HSE12s predicts that a substitutional Sn impurity at the As site in ThCr2Si2-type SrRh2As2 (1 in 10) has a density of states within about 0.4 eV of the Fermi level of 0.400 states/eV per atom.
DFT-r2SCAN gives a (10-10)-oriented surface of Al3 Mg2 Rh1 (P6_3/mmc) (13.6 Å film) a mean distance to the nearest neighbour of 2.709 Å, a distance between the film's outermost nuclei of 12.21 Å and a shortest distance between two atoms of 2.568 Å.
MVS gives Ga1 Ge1 La1 Zn2 (P4/nmm) a density of states within about 0.4 eV of the Fermi level of 0.174 states/eV per atom.
optB88-vdW gives a substitutional vanadium impurity at the Mo site in Co12 Mo2 Ti1 W1 (P-6m2) (1 in 6) a density of states within about 0.4 eV of the Fermi level of 0.929 states/eV per atom.
DFT-PBEsol gives Te substituting for Se (site 2 of 2) in Hg4S3Se (P3m1) (1 in 6) a substitution energy of 0.30 eV.
v2-sregTM predicts that Sn1 Zr2 (Pnma) has a density of states within about 0.4 eV of the Fermi level of 0.868 states/eV per atom.
DFT-PBEsol predicts that a substitutional Br impurity at the I site (site 1 of 2) in a sheet of zirconium diiodide (1 in 24) has an ionization potential of 4.10 eV.
r²SCAN+rVV10 gives Co2 Sb2 Sr1 (I4/mmm) a net magnetic moment of 0.38 μB per atom.
DFT-HSE06 gives a (101)-oriented surface of Cu4 Mg5 Zn1 (P4/mmm) (9.2 Å film) a calculated band gap of 0.00 eV.
DFT-HSE06 predicts that a neutral O interstitial defect in S1 Se5 Zn6 (Pmm2) (24-atom cell, from the pure elements) has a formation energy of 0.19 eV.
HISS+SOC gives a (110) thin film of Nb1 Pd3 Zr4 (about 7 Å thick, with Ni for the outermost Pd) a work function of 3.88 eV.
DFT-PBEsol gives Nb3Ti3Ge2Si (P-62m) a volume of 15.9 Å³ per atom.
DFT-HSE06 predicts that ZrNH (P4/nmm) has an onset of strong absorption (10 per μm) of 3.001 eV, a reflectance at 589 nm of 25.11 %, a refractive index at 589 nm of 3.009, an extinction coefficient at 589 nm of 0.003, a refractive index at 193 nm of 2.413 and an extinction coefficient at 193 nm of 1.873.
r²SCAN+rVV10 gives a substitutional In impurity at the Pd site (next to 4 Pd, 3 Zn and 4 Zr) in Al1 Pd4 Zn1 Zr2 (P-3m1) (1 in 16) a density of states within about 0.4 eV of the Fermi level of 0.524 states/eV per atom.
DFT-HSE06 predicts that a (010)-oriented surface of Mo2 Si8 V1 W1 (Cmm2) (7.8 Å film) has a work function of 4.48 eV.
r²SCAN+SOC predicts that a (110)-oriented surface of In2 Mg1 Sr3 (P4/mmm) (5.7 Å film) has a work function of 2.61 eV.
DFT-r2SCAN predicts that Cl4 I2 K2 Te1 (I4/mmm) has a volume of 34.5 Å³ per atom.
DFT-PBEsol predicts that Hg1 Mg2 Te5 Zn2 (Imm2) has a mean electron effective mass of 0.09 electron masses.
Experiment gives bulk TeI (β, C2/m) a band gap of 0.78 eV (single crystal, thermal gap from conductivity, electrical conductivity vs temperature). HISS gives an isolated sheet of beta-tellurium monoiodide (C2/m) (1 layer) a calculated band gap of 2.01 eV.
DFT-r2SCAN gives neutral antisite Hg on the Tl sublattice in Hg3 Se4 Tl2 (C2/c) (36-atom cell, from the pure elements) a formation energy of 1.46 eV.
r²SCAN+SOC gives a (100)-oriented surface of La1 Mg1 Rh1 Si2 (I-4m2) (4.1 Å film) a calculated band gap of 0.00 eV.
r²SCAN+rVV10 gives a (110)-oriented surface of Al4 Co3 Cu1 (P4/mmm) (4.0 Å film) a density of states within about 0.2 eV of the Fermi level of 0.880 states/eV per atom.
DFT-HSE06 predicts that a (001)-oriented surface of As1 Ba1 Cu1 (P2_13) (6.6 Å film) has an ionization potential of 3.07 eV.
DFT (LDA) predicts that a substitutional Ge impurity at the Sb site (4-fold site) in Ca2 Ir1 Ni4 Sb3 (C222) (1 in 9) (remark: doubtful: it includes the strain energy of another functional's geometry) has a substitution energy of -0.24 eV.
HISS gives Nb1 S8 Ta3 (Immm) a calculated band gap of 0.00 eV.
DFT-r2SCAN predicts that neutral antisite Au on the Ag sublattice (6-fold site) in Ag3 Au1 S2 (C2/c) (24-atom cell, from the pure elements) has a formation energy of 0.27 eV.
PET-OMAD-S (machine-learned potential) gives a (110)-oriented surface of Ir1 La2 Pd1 (Fm-3m) (10.1 Å film) a surface energy of 0.76 J/m².
DFT-r2SCAN predicts that a substitutional Ag impurity at the Zn site in Al3 Ru2 Zn1 (P4/mmm) (1 in 4) (remark: doubtful) has a density of states within about 0.4 eV of the Fermi level of 0.289 states/eV per atom.
DFT-HSE06 predicts that a (11-20)-oriented surface of F6 Ra1 Rh1 (R-3m) (11.4 Å film) has a calculated band gap of 1.67 eV.
DFT-HSE06 gives a (100)-oriented surface of Au6 Hf2 Ru1 (C2/m) (12.0 Å film) a calculated band gap of 0.00 eV.
DFT-HSE06 gives Al4 Ta1 Ti1 (Cmcm) a density of states within about 0.4 eV of the Fermi level of 0.328 states/eV per atom.
DFT-HSE06 predicts that a (11-20)-oriented surface of N2 V1 Y1 (P6_3/mmc) (7.7 Å film) (remark: doubtful) has a work function of 2.84 eV.